| Crystal | System | Theory | Remark | Isotropic HFCC of ²⁹Si [MHz] | ²⁹Si dipolar hyperfine coupling T (A∥ = a_iso + 2T) [MHz] |
|---|---|---|---|---|---|
| diamond cubic Si | substitutional C neighboring a F interstitial (C_Si–F_i), charge 0, spin 1/2, about Cs symmetry, nucleus: Si with 4 Si at 2.33 to 2.36 Å, 3.47 Å from the atom with the most spin, mean of 2 alike | r2SCAN on HSE06 geometries | this charge is never the stable one; probably depends on the cell's size; the isotropic part lacks core polarization | -19.8 | -0.34 |